DFT results

formula	space group	system	theory	remark	dissolution energy from the elemental solute [eV]
rock salt zirconium nitride	#225	dilute Pd dopant	r2SCAN meta-GGA	it replaces Zr; with a chemical potential of -2.72 eV for the replaced atom	1.49
hexagonal molybdenum phosphide	-	dilute fluorine-for-phosphorus substitution (F_P)	r2SCAN meta-GGA	with a chemical potential of -1.42 eV for the replaced atom	-0.45